DFT results

| Formula | Case | Theory | Remark | Result |
|---|---|---|---|---|
| InGaZnO4 in a low-density amorphous state at 5.53 g/cm³ | Zn atom (bonded to 5 O; to 4 O without the defect; 3.93 Å from the defect) at interstitial H (charge +1; as a hydroxyl; nearest metals Zn at 2.5 Å, In at 2.6 Å, In at 2.6 Å, In at 2.7 Å and Ga at 2.9 Å) | r2SCAN | not checked against measurements; a learned potential made the glass; without the cell's charged background, about 0.2 eV higher per unit of positive charge; with the core hole its sign may differ | initial-state Zn 1s binding-energy shift (relative to its element's mean in the defect-free film) 0.06 eV; initial-state Zn 1s binding-energy shift (relative to the same atom without the defect) -0.09 eV |
| α-quartz silicon dioxide | fluorine-fluorine pair (F_i–F_i), charge -1, spin 1/2, about C1 symmetry, nucleus: O with 2 Si at 1.63 to 1.75 Å, 2.25 Å from the atom with the most spin | HSE06 | this charge is never the stable one; HSE06, which gave the structure, may spread the hole too far | principal ¹⁷O hyperfine value (smallest in size) 15.8 MHz; principal ¹⁷O hyperfine value (middle in size) 15.9 MHz; principal ¹⁷O hyperfine value (largest in size) -162 MHz; core-polarization part of the isotropic ¹⁷O hyperfine coupling 49.3 MHz |
| bare m-HfO2(001) surface | ordered monolayer of the thiol C12H10S (R-SH → RS* + H*, R = biphenyl-4-yl, H* on a surface anion) | BEEF-vdW on rev-vdW-DF2 geometries | not checked against measurements; a small difference, which magnifies errors; at one density or more, includes a rearrangement of the surface | reaction energy per added molecule (on going from 2.53 to 3.79 per nm², negative if favourable) -0.4 eV |
| the reaction NH3* → NH2* + H* on Ru(10-11) | - | RPBE//rev-vdW-DF2 | not checked against measurements | reaction energy (each species adsorbed separately) -0.27 eV |
| bare (110) face of molybdenum | reaction IiPr → C9H15N2* + H* (by C-H scission; IiPr = 1,3-diisopropylimidazol-2-ylidene), cell footprint 1.12 nm² | optB88-vdW//r2SCAN+rVV10 | not checked against measurements | reaction energy (from the separated reactants to the adsorbed products, with the surface annealed) -3.69 eV |